CoSi (P213, #198), C_i migration, at the highest-energy saddle point for 3D diffusion, C coordinated by 2 Co and 2 Si
functional: DFT (r2SCAN)
nearest C–Co separation: 1.75 Å
nearest C–Si separation: 1.77 Å
C offset from the nearest ideal Si position: 1.35 Å
C hop length: 1.76 Å